When Sr5Ca3Ru2N8 (P1) is calculated with LDA (remark: doubtful: it includes the strain energy of another functional's geometry), the heat of formation is -0.81 eV per atom.

When KInSi (P-6m2) is calculated with RPA@r2SCAN, the heat of formation is -0.02 eV per atom.

We ran LDA on CoCu2Al3 (C2/m) (remark: doubtful: it includes the strain energy of another functional's geometry) and found that its heat of formation is -0.38 eV per atom.

When In₃GaAs₃Sb (Pmm2) is calculated with optB88-vdW (remark: doubtful: it includes the strain energy of another functional's geometry), the heat of formation is -0.17 eV per atom.

We ran MS2 on InAl₄SbAs₄ (R3m) and found that its heat of formation is -0.42 eV per atom.

When CrTaF₆ (Fm-3m) is calculated with r²SCAN, the heat of formation is -2.97 eV per atom.

When PdCu₄Bi (F-43m) is calculated with PBEsol, the heat of formation is 0.02 eV per atom.

We ran r²SCAN on Sc₄N₃ (Pm-3m) and found that its heat of formation is -1.82 eV per atom.

We ran r²SCAN on Al₂CO (aluminum monoxycarbide) (P-4m2) and found that its heat of formation is -1.47 eV per atom.

We ran AM05 on ScTa₂Zn₆ (P6/mmm) (remark: doubtful: it includes the strain energy of another functional's geometry) and found that its heat of formation is -0.10 eV per atom.

We ran vdW-DF3-opt2 on TiRhPtIn (I-4m2) (remark: doubtful: it includes the strain energy of another functional's geometry) and found that its heat of formation is -0.71 eV per atom.

When SrCa3Li2 (P4mm) is calculated with r2SCAN+SOC, the heat of formation is 0.01 eV per atom.